Simulation summary

PET-MAD-S 1.6 (machine-learned potential) gives BaSr2Sc2S6 (I4mm) (remark: doubtful: the cell and its end members may not have kept one structure) a Ba3Sc2S6–Sr3Sc2S6 mixing energy (Fmmm endmembers as reference) of -5.114 meV atom⁻¹.